Simulation summary

SrCa5 (C2/m), (100) surface, 13.0 Å film by PBEsol (remark: doubtful: it includes the strain energy of another functional's geometry) -> γ_surf 0.6 J/m2
(0001)-oriented hexagonal close-packed Zn surface, 9.9 Å thick by MS2 -> γ_surf 0.5 J/m2 [measured: surface energy 0.4 J/m² (single crystal, (0001) face, 298 K, approximate value, cleavage)]
(101̄0)-oriented NiAs-type CrSb surface, 3.4 Å thick by PBEsol -> γ_surf 1.2 J/m2
(101̄0)-oriented trigonal Ti₃CN₂ surface (P3̄m1, trigonal), 10.4 Å thick by PBEsol -> γ_surf 3.4 J/m2
(101̄0)-oriented wurtzite AlP surface (P6₃mc, hexagonal), 16.8 Å thick by CHGNet 0.3.0+D3(BJ) (machine-learned potential) -> γ_surf 0.7 J/m2
(112̄0)-oriented hexagonal TaSiC₂ surface (P6₃mc, hexagonal), 8.1 Å thick by SevenNet-l3i5 (machine-learned potential) -> γ_surf 1.7 J/m2
rock-salt NaCl (Fm-3m), (110) surface, 7.9 Å film by PBE (remark: doubtful: it includes the strain energy of another functional's geometry) -> γ_surf 0.3 J/m2 [measured: NaCl (Fm-3m): surface energy 0.3 J/m² (single crystal)]
PdAuAl4 (R-3m), (11-20) surface, 8.5 Å film by PBE -> γ_surf 1.2 J/m2